## Mg₃Pt₃Zn₂ (P6₃/mcm, No. 193), substitutional Ga on the Zn site, 1 in 8
GAM results
remark: doubtful
substitution energy: -0.47 eV

## full-Heusler TiMn₂Al, (110) facet, 4.2 Å film
r2SCAN results
remark: doubtful
computed band gap: 0.00 eV

## In₅Ga₃TeSe₇ (P3m1, No. 156)
HISS+SOC results
computed widest gap near the Fermi level: 0.623 eV
computed gap between filled and empty levels: 0.623 eV

## LaAu₂AgAl₂ (P3̄m1, No. 164), (112̄0) facet, 11.0 Å film
PBEsol results
computed band gap: 0.00 eV

## Ti2Pt2Pd (P4/mbm), (100) surface, 10.9 Å film
rMS-RPBEl results
work function: 4.15 eV

## Zr₄PtGa₃ (Pmm2, No. 25), neutral Ga antisite on the Pt site, 32-atom cell
PBEsol results
density of states within about 0.4 eV of the Fermi level: 0.740 states/eV per atom

## Tl₂WBr₆ (I4/m, No. 87)
PET-OMAD-S (machine-learned potential) results
lowest optical phonon at the zone centre (negative if imaginary): 20.64 cm⁻¹

## Ca₂Ir₄ZnGa₃ (P4̄m2, No. 115), neutral Ir antisite on the Zn site, 40-atom cell, from the pure elements
PET-MAD-S 1.6 (machine-learned potential) results
defect formation energy: 1.16 eV

## KNaCu₂Te₂ (P3̄m1, No. 164)
SCAN+rVV10 results
hole mass (harmonic mean over directions): 0.182 m_e

## Al₇P₂As₃Sb₂ (R3m, No. 160), neutral P vacancy (site 2 of 2), 56-atom cell
LDA results
computed gap between filled and empty levels: 0.000 eV

## Sr3TaGa2O9 (P-3m1), Ge substituting for Ga, 1 in 4
LDA results
density of states within about 0.4 eV of the Fermi level: 0.313 states/eV per atom

## Fe₂CoPt₃ (P4/mmm, No. 123)
PBEsol results
density of states within about 0.4 eV of the Fermi level: 0.924 states/eV per atom
spin polarisation near the Fermi level: -40.04 %
shear modulus (Hill average): 116.5 GPa
Young's modulus (Hill average): 301.3 GPa
elastic constant C11: 472.2 GPa
elastic constant C12: 99.37 GPa

## Sr₂TeBr₂ (P3̄m1, No. 164), (112̄0) facet, 9.5 Å film
HSE12 results
ionization potential: 5.75 eV

## SrCa₂Ni₉ (R3̄m, No. 166)
r2SCAN results
net moment: 0.24 μB per atom

## Ti3AuN (Pm-3m), neutral Au vacancy, 35-atom cell, from the pure elements
PBEsol results
defect formation energy: 4.26 eV

## Ca₂Y₃S₆ (C2/m, No. 12)
r²SCAN+SOC results
remark: doubtful
density of states within about 0.4 eV of the Fermi level: 0.240 states/eV per atom

## EuC2 (I4/mmm), (100) surface, 9.5 Å film
HSE06 results
density of states within about 0.2 eV of the Fermi level: 0.288 states/eV per atom
spin polarisation near the Fermi level: 75.63 %
largest spin moment on one atom: 6.831 μB

## Y₃IrPdAgIn₃ (P3, No. 143), neutral In vacancy, 27-atom cell, from the pure elements
OFR2 results
remark: doubtful: it includes the strain energy of another functional's geometry
defect formation energy: 1.50 eV

## Ba₃In₂O₄S₂ (I4/mmm, No. 139), neutral O vacancy, 33-atom cell, from the pure elements
LDA results
remark: doubtful: it includes the strain energy of another functional's geometry
defect formation energy: 3.58 eV

## AsP (P3m1, No. 156), freestanding sheet, 2 layers
r2SCAN results
remark: doubtful
electron affinity: 4.73 eV

## Ti3TaRu2 (P4/mmm)
PBEsol+DMFT results
largest lasting moment of a d shell in the paramagnet: 0.117 μB
largest instantaneous moment of a d shell: 1.590 μB

## HfSe₃, neutral Hf vacancy in a sheet, 32-atom cell, Hf-rich
LDA results
remark: doubtful: it includes the strain energy of another functional's geometry
defect formation energy: 6.77 eV

## YAgS₂ (C2, No. 5)
PBEsol results
computed smallest direct gap: 2.044 eV

## ScTiN (Pnma, No. 62), (100) facet, 8.0 Å film
r²SCAN+D3(BJ) results
remark: doubtful: the cells may differ in a second way, such as a distortion that only some of them made, so their differences needn't come from the stated change
density of states within about 0.2 eV of the Fermi level: 0.841 states/eV per atom

## Rb2TeAt6 (I4/m)
HSE06 results
computed widest gap near the Fermi level: 1.665 eV
computed gap between filled and empty levels: 1.665 eV

## LaCrP2O8 (P-3), neutral Cr-on-P antisite, 36-atom cell
mTASK results
net spin moment of the cell: 10 μB
largest spin moment on one atom: 3.067 μB

## ordered Ge₀.₇₅Si₀.₂₅ (R3m, No. 160), substitutional As on the Ge site (site 4 of 12), 1 in 36
r2SCAN results
lattice constant a: 3.972 Å
lattice constant c: 77.64 Å
mean distance from the doped site to its 4 nearest neighbours: 2.471 Å
change in volume per atom: 0.192 %

## Y₂Pt₃CuGe₄ (C222, No. 21), substitutional Ir on the Pt site (4-fold site), 1 in 9
BEEF-vdW results
remark: doubtful: it relaxed to a cell whose proportions differ from the given one's by over 8%
density of states within about 0.4 eV of the Fermi level: 0.491 states/eV per atom

## Rb2SeBr4 (I4/mmm), S substituting for Br, 1 in 16
r2SCAN results
computed gap between filled and empty levels: 0.617 eV

## Ga₂PbBr₆ (R3, No. 146), neutral Br vacancy (site 2 of 2), 36-atom cell, from the pure elements
LDA results
remark: doubtful: it includes the strain energy of another functional's geometry
defect formation energy: 3.14 eV

## Nb₂CrRuN₂ (P4mm, No. 99), (110) facet, 8.5 Å film
BEEF-vdW results
work function: 3.98 eV

## corundum-type V₂O₃, substitutional W on the vanadium site, 1 in 16
LDA results
density of states within about 0.4 eV of the Fermi level: 0.749 states/eV per atom
spin polarisation near the Fermi level: 41.41 %
net spin moment of the cell: 18.4 μB
largest spin moment on one atom: 1.492 μB